When Cs₂HAuCl₆ (I4/mmm) is calculated with HSE06 hybrid DFT, the electron effective mass is 1.76 m0.
We ran rev-vdW-DF2 on HfSn₂ZrSe₈ (P3m1) and found that its electron effective mass is 0.41 m0.
When chalcopyrite CuGaS2 (I-42d) (+1.5% uniaxial strain along [100]) is calculated with r2SCAN meta-GGA, the electron effective mass is 0.17 m0. When unstrained CuGaS2 (I-42d) is measured, the electron mass is 0.13 m_e (phase-shift-difference).
We ran TASK on Hf4SnS9Se (P3m1) (at 6 GPa) and found that its electron effective mass is 0.52 m0.
We ran r2SCAN meta-GGA on CsRbK₂Cl₄ (P2/m) and found that its electron effective mass is 0.44 m0.
We ran DFT (PBEsol) on RbCNS (Pbcm) (remark: doubtful) and found that its electron effective mass is 0.80 m0.
We ran DFT (PBEsol) on Ga₂Se₂Te (I4₁md) (biaxial ε_∥ = +1.5%, (001) plane) and found that its electron effective mass is 0.37 m0.
When AlB₄N₅ (I4̄m2) (biaxial ε_∥ = -1%, (100) plane) is calculated with DFT-LDA, the electron effective mass is 0.50 m0.
We ran r2SCAN meta-GGA on KAu₂P (I4̄2d) (biaxial ε_∥ = +1.5%, (001) plane) (remark: doubtful) and found that its electron effective mass is 0.21 m0.
When 2H-tungsten diselenide ([112̄0]–[11̄00] shear strain: +1.12%) is calculated with DFT-LDA (remark: doubtful), the electron effective mass is 0.50 m0.
We ran GLLB-SC on CuPt-ordered Ga₂PAs (R3m) (pressure: 0.5 GPa) and found that its electron effective mass is 0.12 m0.
When La₂ScInO₆ (P2₁/c) (pressure: 9 GPa) is calculated with DFT (PBEsol), the electron effective mass is 0.80 m0.
We ran DFT (PBEsol) on KF₂H (R3̄m) and found that its electron effective mass is 0.64 m0.
When SiGe3N4O2 (P1) (+1.5% biaxial strain in the (001) plane) is calculated with r2SCAN+rVV10, the electron effective mass is 0.36 m0.
When As₄Se₂S₃ (C2/c) is calculated with rev-vdW-DF2, the electron effective mass is 0.54 m0.
We ran r2SCAN meta-GGA on Y₆ScAlN₈ (P2/m) (remark: doubtful) and found that its electron effective mass is 0.25 m0.
When Na2H4InO4Br (P4/nmm) is calculated with SCAN, the electron effective mass is 0.43 m0.
When Pb₃Cd₂S₅ (I4/mmm) (biaxial ε_∥ = -1.5%, (100) plane) is calculated with r2SCAN+rVV10, the electron effective mass is 0.24 m0.
When C₆Cl₂N₂S₄ (P2₁/c) is calculated with HSE06+D3, the electron effective mass is 1.65 m0.
We ran SG4 on InAl₃P₂Sb₂ (Cmm2) and found that its electron effective mass is 0.19 m0.
We ran HSE06 hybrid DFT on LaYGeN₂O₂ (P3m1) and found that its electron effective mass is 0.60 m0.
We ran WC on BaSr₂MgTe₄ (P2/m) (remark: doubtful) and found that its electron effective mass is 0.17 m0.
We ran r2SCAN meta-GGA on C₂H₂N₄O₁₂ (P2₁/c) (biaxial ε_∥ = +1.2%, (010) plane) (remark: doubtful) and found that its electron effective mass is 8.71 m0.
We ran MVS on Ge4RuP4 (P1) (-2.25% uniaxial strain along [100], other dimensions held) and found that its electron effective mass is 0.27 m0.
We ran HSE06 hybrid DFT on Ta₄Os₂NiPdSn₄ (I4̄) (biaxial ε_∥ = +3%, (001) plane) (remark: doubtful) and found that its electron effective mass is 0.75 m0.
When Ga₄AlN₂As₃ (Imm2) is calculated with AK13, the electron effective mass is 0.12 m0.
When C₂H₃P (Cmc2₁) (cell parameters taken from C₂H₃As) is calculated with rVV10, the electron effective mass is 1.39 m0.
We ran r2SCAN+rVV10 on La₂CI₂ (P3̄m1) and found that its electron effective mass is 0.56 m0.
We ran rVV10 on C₉H₆AuClN₃PS₃ (P1̄) (pressure: 2 GPa) (remark: doubtful: two programs disagree under rVV10) and found that its electron effective mass is 4.61 m0.
When K₅AgO₂Se (P4/mmm) (uniaxially strained by +2% along [001]) is calculated with PBEsol+D3, the electron effective mass is 0.45 m0.
When HfTi₃O₈ (Immm) (uniaxially strained by +0.8% along [100]) is calculated with GFN1-xTB (tight binding) (remark: doubtful), the electron effective mass is 1.35 m0.
When β-oxygen (biaxial ε_∥ = +2%, (0001) plane) is calculated with TM, the electron effective mass is 3.10 m0.